C14 Laves phase ScTc₂ (space group P6₃/mmc), neutral scandium vacancy defect (v_{Sc}), supercell size: 36 atoms by r²SCAN => electronic density of states near the Fermi level (within about 0.4 eV) 0.842 states/eV per atom
WSiC2 (space group R3m), Ge substituting for C (site 3 of 8), 3.12% Ge by r²SCAN (remark: doubtful: the cells may differ in a second way, such as a distortion that only some of them made, so their differences needn't come from the stated change) => electronic density of states near the Fermi level (within about 0.4 eV) 0.254 states/eV per atom